Simulation summary

According to HSE06@PBE, neutral Hf on the Zr site in ordered Hf0.5Zr0.5O2 [P-4m2] (48 atoms/cell) has a theoretical widest gap near the Fermi level of 6.343 eV and a theoretical gap between filled and empty levels of 6.343 eV. According to DFT (PBEsol), LiHS [Ama2] has a theoretical widest gap near the Fermi level of 3.230 eV and a theoretical gap between filled and empty levels of 3.230 eV. At the DFT (r2SCAN) level, a substitutional Sn impurity at the B site in LiBSiO4 [I-4] (1 out of 5) shows a theoretical widest gap near the Fermi level of 3.488 eV and a theoretical gap between filled and empty levels of 0.509 eV. In experiments on Si3N4 (amorphous), the band gap is 5.0 eV (approximate value). According to HSE06@PBE, willemite-II Si3N4 has a theoretical widest gap near the Fermi level of 5.588 eV and a theoretical gap between filled and empty levels of 5.588 eV.